Computed values

Crystal  System  Functional  Si–N(leaving group) Wiberg bond index  IAO partial charge of the central Si [e]  Leaving-nitrogen IAO charge [e]
sixth intermediate in the aqueous cleavage of the Si-N bond of Si(NH2)3-NH2 (a cluster model of silicon nitride) by water (helped by H2PO4⁻)  3 further explicit waters, etchant at 1 mol/L, associative path; at this point: adduct  ωB97M-V/SMD//B3LYP-D4  0.45  1.73  -0.76